DFT results

Q: What does transition-state theory on RPBE with r2SCAN+rVV10's prefactor give for a single W adatom on Cu(111) with Sn in a quarter of its top layer (remark: not checked against measurements; the adatom is metastable, as it's lower once it enters or rearranges the surface; functionals disagree on its spin; the added element's arrangement is assumed; the prefactor is assumed, and may be tenfold off)?
A: The rate per path of exchange with a surface atom (25 °C) is 0.046 s⁻¹, the rate per path of exchange with a surface atom (100 °C) is 26 s⁻¹, the rate per path of exchange with a surface atom (250 °C) is 36000 s⁻¹ and the rate per path of exchange with a surface atom (400 °C) is 2e+06 s⁻¹.